SmCrS3 in Pnma, #62 | DFT-r2SCAN | volume per atom 19 Å³ per atom
Sr3NiPt5 in Imma, #74, no spin | DFT-r2SCAN | volume per atom 23 Å³ per atom